formula	system	method	remark	quadrupole coupling C_Q of ⁷¹Ga [MHz]
amorphous InGaZnO4 of low density (5.24 g/cm³)	Ga atom (bonded to 4 O; 3.97 Å from the defect) at an O vacancy holding two H (charge 0; as two H on metals; the missing O was bonded to 2 In and 2 Zn; nearest metals Zn at 2.1 Å, In at 2.2 Å, Zn at 2.6 Å, In at 3.2 Å and Ga at 3.4 Å)	LAK on r2SCAN geometries	such values missed their lab check; a learned potential made the glass; includes a lasting rearrangement of the glass	20.1